First-principles data

## Ag1 In2 Ti1 Zr4 (space group I4/mcm, no. 140), (001) slab
r2SCAN results
vacuum work function: 3.8 eV

## diarsenic trisulfide (As2S3) (space group R-3m, no. 166)
vdW-DF-cx results
mass density: 4.08 g cm⁻³
energy relative to competing phases: 18 meV per atom
experiment: As2S3 (orpiment, P21/c): density = 3.5 g/cm³ (specific gravity)

## Cu5 S3 Te1 (space group Pnma, no. 62)
r2SCAN results
E_f: -0.2 eV per atom

## Ti1 W7 (space group P4/mmm, no. 123), (111) slab
r2SCAN results
vacuum work function: 4.2 eV